## orthorhombic TiHfN (Cmmm)
rev-vdW-DF2 results
density of states within about 0.2 eV of the Fermi level: 0.449 states/eV per atom

## orthorhombic Sn2CuAg5 (Pmm2), strained +4.5% in shear between [010] and [100]
PBE+D3 results
density of states within about 0.2 eV of the Fermi level: 0.287 states/eV per atom

## KCu4Se3 (P4/mmm)
DFT-PBE results
density of states within about 0.2 eV of the Fermi level: 0.408 states/eV per atom

## rhombohedral ordered GaAs0.5Sb0.5 (R3m)
DFT-PBE results
density of states within about 0.2 eV of the Fermi level: 0.023 states/eV per atom

## Pd2Au (Immm), +6.75% shear strain between [100] and [010]
DFT-PBEsol results
density of states within about 0.2 eV of the Fermi level: 1.304 states/eV per atom
energy relative to the unstrained cell: 17.34 meV/atom
shear stress: 5.388 GPa

## half-Heusler TiNiSb, same cell size and shape as NiMnSb
DFT-PBEsol results
density of states within about 0.2 eV of the Fermi level: 1.153 states/eV per atom
mean Fermi velocity: 2.415 10⁵ m/s
largest spin moment on one atom: 0.000 μB

## trigonal Bi2Mg2Cd (P-3m1)
DFT-r2SCAN results
density of states within about 0.2 eV of the Fermi level: 0.199 states/eV per atom
elastic constant C11: 58.11 GPa
elastic constant C12: 41.13 GPa
elastic constant C13: 25.57 GPa
elastic constant C33: 67.59 GPa
elastic constant C44: 1.20 GPa

## tetragonal Pd2GeSi2 (I4/mmm), same cell size and shape as Ni2GeSi2
DFT-r2SCAN results
density of states within about 0.2 eV of the Fermi level: 0.230 states/eV per atom

## tetragonal TaCrN2 (P4/mmm), same cell size and shape as TiTaN2
AM05 results
density of states within about 0.2 eV of the Fermi level: 0.458 states/eV per atom
mean Fermi velocity: 6.010 10⁵ m/s
spin polarisation near the Fermi level: 10.20 %
largest spin moment on one atom: 2.475 μB

## AgIn (C2/m)
DFT (LDA) results
density of states within about 0.2 eV of the Fermi level: 0.313 states/eV per atom
mean Fermi velocity: 11.86 10⁵ m/s

## orthorhombic GeSiCSn (Pmm2), at a pressure of 8 GPa
rev-vdW-DF2 results
density of states within about 0.2 eV of the Fermi level: 0.248 states/eV per atom
mean Fermi velocity: 8.873 10⁵ m/s

## tetragonal Ru2YP2 (I4/mmm)
DFT-PBE results
density of states within about 0.2 eV of the Fermi level: 0.391 states/eV per atom
Drude plasma energy (mean over directions): 4.156 eV
Drude plasma energy (in the basal plane): 3.571 eV
Drude plasma energy (along c): 5.129 eV
resistivity times mean free path, ρλ (mean over directions): 16.36 10⁻¹⁶ Ω m²
resistivity times mean free path, ρλ (in the basal plane): 20.38 10⁻¹⁶ Ω m²